First-principles data

When Re_Zr in m-ZrO2 (net spin 3 μB at charge 0 and 2 μB at charge -1) is calculated with HISS (remark: such values missed their lab check), the Franck–Condon relaxation energy in charge state 0 after a vertical transition from charge state -1 is 0.91 eV, the SHR in charge state 0, from the geometry of charge state -1 is 14, the effective phonon energy at charge 0, 0/-1 configuration coordinate is 58 meV, the Franck–Condon relaxation energy in charge state -1 after a vertical transition from charge state 0 is 0.86 eV, the SHR in charge state -1, from the geometry of charge state 0 is 14 and the effective phonon energy at charge -1, 0/-1 configuration coordinate is 55 meV. When an O atom (bonded to 2 Si at 1.66 to 1.68 Å and 1 Hf at 2.74 Å; 0.8 Å into the amorphous SiO2 from the SiO2/HfO2 interface nearest the channel's lower face) in a stack of Al-doped HfO2/SiO2 on Si(001) is calculated with r²SCAN ΔSCF on HSE06 geometries (remark: atoms' shifts narrowly missed their lab check; one small model of the interface), the ΔEB(O 1s) relative to the average inside the amorphous SiO2 on the upper channel face is 0.83 eV. We ran DFT-PBEsol on Sn diffusing interstitially in 4H-SiC (path: the lowest for long-range travel within one plane, charge +2) (remark: a rival form or path lies close; not checked against measurements) and found that its minimum eigenvalue of ΔPij = Pij(saddle) − ⟨Pij(ground state)⟩, averaged over orientations, P being the elastic dipole tensor (positive for expansion) is -5.8 eV, its second-largest eigenvalue of the migration dipole tensor P_sad − ⟨Pgs⟩, ground state averaged over its orientations, positive sign for dilation is -2.4 eV and its largest principal value of the saddle-point elastic dipole tensor relative to the orientationally averaged ground-state dipole tensor (positive for lattice expansion) is 18.2 eV. We ran RPBE//rev-vdW-DF2 on the reaction Ru(CH3NC(CH2)NCH3)* → Ru* + CH3NC(CH2)NCH3* on Ru(10-11) (remark: this method puts whole depositions too far uphill) and found that its surface reaction energy ΔE, each adsorbate in its own cell is -0.09 eV.